Computed values

compound  symmetry  expt.  theory  remark  formation energy [eV/atom]
InGaSe3  P21/m  -  HSE06+D3(BJ)  doubtful: it includes the strain energy of another functional's geometry  -0.53
CuFeCoGe₂  Pmma  -  PBEsol  -  -0.21
lanthanum(III) tungstate  C2/c  formation enthalpy -4540 kJ/mol, or -2.768 eV/atom  BEEF-vdW  doubtful: it includes the strain energy of another functional's geometry  -2.71
Rb₂NiH₄  I4/mmm  -  LDA  doubtful: it includes the strain energy of another functional's geometry  -0.27
Mn3Cr5Fe3Si5  R3m  -  MACE-MPA-0 (machine-learned potential)  -  -0.27
Sr₂Au₂Bi  P4/mbm  -  optB88-vdW  doubtful: it includes the strain energy of another functional's geometry  -0.84
Pd₆Au₅Ag  P2/m  -  r²SCAN+SOC  doubtful: it includes the strain energy of another functional's geometry  -0.11
RuCo₂Ni₃Al₆  Pmm2  -  MACE-MPA-0 (machine-learned potential)  -  -0.64
Rb₂Hg₃Sn₂S₈  P-1  -  r2SCAN  -  -0.66
Y4MnRe5Ni2Si8  I-42m  -  PBEsol  -  -0.62
La₃Rh₂InGa₂  Amm2  -  LDA  doubtful: it includes the strain energy of another functional's geometry  -0.65
Rb₂CuAuCl₂Br₄  I4/mmm  -  PET-MAD-S 1.6 (machine-learned potential)  -  -1.22
FePtNi  C2  -  SevenNet-0 (machine-learned potential)  -  -0.15
Ta₄FeCo  I422  -  HSE06  doubtful: it includes the strain energy of another functional's geometry  0.14
TaNb₄N₅  Cm  -  PBEsol  -  -1.38
AuCu  Pm-3m  AuCu (AuCu I, P4/mmm): formation enthalpy -17.9 kJ/mol, or -0.0929 eV/atom (298 K)  rev-vdW-DF2  doubtful: it includes the strain energy of another functional's geometry  -0.05
Hf₄Zr₃Ti₃CuRh  R3m  -  r2SCAN  -  -0.09
In₃Ga₃As₂Sb₄  Cm  -  HSE06  -  -0.26
Sr₂AgGe₂  C2/m  -  PBEsol  -  -0.55
GaSn₂Bi  I-42d  -  r²SCAN+SOC  -  0.05
ZrNb₂Co₄Ge₄  Immm  -  SevenNet-0 (machine-learned potential)  -  -0.49
Ta₅Nb₂MoC₈  Pm  -  PBEsol  -  -0.24
Ta5Mn4Rh  P4/mmm  -  PBEsol  -  -0.28
Sc₄Mn₄SiGe₃  Pm  -  r2SCAN  not the ground state  -0.68